Simulation summary

compound & symmetry & system & theory & remark & result \\
\hline
W$_{2}$Al$_{5}$ & P4/mbm & neutral vacant Al site (site 2 of 2), 42-atom cell & r²SCAN & doubtful: a label or description may not fit the structure that was computed & DOS within ~0.4 eV of E$_{F}$ 0.435 states/eV per atom \\
ZnSbI & C2/c & Ag substitutional on Zn, 1 in 10 & HSE06+D3(BJ) & - & theoretical max. energy gap near E$_{F}$ 0.686 eV; theoretical electronic gap between occupied and empty levels 0.000 eV \\
MgZn$_{3}$Se$_{3}$Te & P3m1 & neutral Mg interstitial, 32-atom cell, from the pure elements & r²SCAN & - & defect formation energy 1.0 eV \\
Fe$_{2}$Pt$_{2}$Ni$_{3}$ & C2/m & - & v2-sregTM & - & magnetization M 1.2 μB per atom \\